Simulation summary

At the ωB97M-V//r²SCAN+rVV10 level, the reaction Ni(HCOO)* + Cl* + HCOOH(g) → Ni(HCOO)2* + HCl(g) at a top Ni atom (originally bonded to 5 Cl) on NiCl$_2$(10$\bar{1}$4) slab (periodic surface cell, 1.44 nm² in area) (remark: not checked against measurements) shows an energy change on ligand uptake of 0.30 eV.
According to ωB97M-V//r²SCAN+rVV10, the reaction Al* + F* + H2(g) → AlH* + HF(g) at a top Al atom (originally bonded to 5 F) on AlF$_3$ in the amorphous phase (periodic surface cell, 1.39 nm² in area) (remark: not checked against measurements; one site of one small amorphous model) has an energy change on ligand uptake of 1.69 eV.
At the ωB97M-V//r²SCAN+rVV10 level, the reaction Hf(HCOO)* + HCOOH(g) → Hf(HCOO)2* + H* (on O) at a top Hf atom (originally bonded to 6 O) on clean m-HfO$_2$($\bar{1}$11) (periodic surface cell, 1.31 nm² in area) (remark: not checked against measurements; a state may be metastable) shows an energy change on ligand uptake of -2.14 eV.
At the ωB97M-V//r²SCAN+rVV10 level, the reaction Hf(acac)* + Hacac(g) → Hf(acac)2* + H* (on O) at a top Hf atom (originally bonded to 5 O) on bare a-HfO$_2$ slab (periodic surface cell, 1.19 nm² in area) (remark: not checked against measurements; a state may be metastable; crowded by its periodic images; one patch of a glass that a learned potential made) shows an energy change on ligand uptake of -1.78 eV.
According to ωB97M-V//r²SCAN+rVV10, the reaction ZrI* + F* + HI(g) → ZrI2* + HF(g) at a top Zr atom (originally bonded to 6 F) on β-ZrF4(100) (1.54 nm² cell) (remark: not checked against measurements) has an energy change on ligand uptake of 0.37 eV.
According to HSE06-D3(BJ)//r²SCAN+rVV10, the reaction Ga* + F* + Sn(acac)2(g) → Ga(acac)* + SnF(acac)(g) at a top Ga atom (originally bonded to 3 F and 2 O) on fluorinated β-Ga2O3(010), with 11.6 F per nm² (1.37 nm² cell) (remark: not checked against measurements; the surface is metastable, as it has a lower form) has an energy change on ligand uptake of -1.31 eV.
According to ωB97M-V//r²SCAN+rVV10, the reaction Zn(N2H4)* + N2H4(g) → Zn(N2H4)2* at a top Zn atom (originally bonded to 4 F and 1 O) on fluorinated w-ZnO(10$\bar{1}$0) (11.9 F/nm²) (periodic surface cell, 1.34 nm² in area) (remark: not checked against measurements; a state may be metastable; the surface is metastable, as it has a lower form) has an energy change on ligand uptake of -1.56 eV.
At the HSE06-D3(BJ)//r²SCAN+rVV10 level, the reaction Ti(HCOO)3* + HCOOH(g) → Ti(HCOO)4* + H* (on O) at a top Ti atom (originally bonded to 5 O) on bare anatase TiO2(101) (1.55 nm² cell) (remark: not checked against measurements; a state may be metastable; the last uptake includes an O atom's return to its site) shows an energy change on ligand uptake of -1.11 eV.
According to r²SCAN+rVV10, the reaction Ir(HCOO)2* + HCOOH(g) → Ir(HCOO)3* + 0.5 H2(g) at the added Ir atom (originally bonded to 3 Ir) on Ir(111) carrying one adatom (periodic surface cell, 1.59 nm² in area) (remark: not checked against measurements; a state may be metastable) has an energy change on ligand uptake of -0.92 eV.
At the HSE06-D3(BJ)//r²SCAN+rVV10 level, the reaction Al(py)* + pyridine(g) → Al(py)2* (py = pyridine) at a top Al atom (originally bonded to 3 F and 3 O) on fluorinated α-Al$_2$O$_3$(0001) with 10.2 F/nm² (1.37 nm² cell of a rebuilt version of the surface) (remark: not checked against measurements; a state may be metastable; the starting site has a lower form; the surface has many rebuilt forms, and lower ones may exist) shows an energy change on ligand uptake of -0.86 eV.
At the r²SCAN+rVV10 level, the reaction In(HCOO)2* + F* + HCOOH(g) → In(HCOO)3* + HF(g) at a top In atom (originally bonded to 3 O and 3 F) on fluorinated bixbyite In2O3(111), with 3.4 F per nm² (1.78 nm² cell) (remark: not checked against measurements; a state may be metastable) shows an energy change on ligand uptake of 0.00 eV.
According to r²SCAN+rVV10, the reaction SnCl3* + F* + SiCl4(g) → SnCl4* + SiFCl3(g) at a top Sn atom (originally bonded to 6 F) on SnF$_4$(001) slab (periodic surface cell, 1.65 nm² in area) (remark: not checked against measurements; a state may be metastable) has an energy change on ligand uptake of -0.18 eV.
According to r²SCAN+rVV10, the reaction Ga* + F* + CH3OH(g) → Ga(OCH3)* + HF(g) at a top Ga atom (originally bonded to 5 F) on GaF3(01-12) at its fivefold site (2.01 nm² cell) (remark: not checked against measurements) has an energy change on ligand uptake of -0.22 eV.
At the HSE06-D3(BJ)//r²SCAN+rVV10 level, the reaction Zr(C2H5)2* + F* + Zn(C2H5)2(g) → Zr(C2H5)3* + ZnF(C2H5)(g) at the added Zr atom (originally bonded to 6 F) on β-ZrF$_4$(100) plus one ZrF$_4$ formula unit (periodic surface cell, 1.54 nm² in area) (remark: not checked against measurements) shows an energy change on ligand uptake of 1.69 eV.
According to RPBE//r²SCAN+rVV10, the reaction Sn* + CF3COOH(g) → Sn(CF3COO)* + H* (on O) at a top Sn atom (originally bonded to 5 O) on bare r-SnO$_2$(110) (r = rutile) (periodic surface cell, 1.29 nm² in area) (remark: not checked against measurements; sensitive to the slab's thickness) has an energy change on ligand uptake of -1.61 eV.
According to rev-vdW-DF2//r²SCAN+rVV10, the reaction Zn* + F* + Ga(NMe2)3(g) → Zn(NMe2)* + GaF(NMe2)2(g) at a top Zn atom (originally bonded to 5 F) on ZnF2(110) (1.65 nm² cell) (remark: not checked against measurements) has an energy change on ligand uptake of 0.21 eV.